Computed values

r²SCAN gives GdRuSi (space group P4/nmm, #129) a quadrupole coupling size (Ru) of 84.7 MHz, a highest NQR line (Ru) of 25.4 MHz, a field gradient Vzz (Si) of 0.23 ×10²¹ V/m² and a field gradient's asymmetry (Si) of 0.00.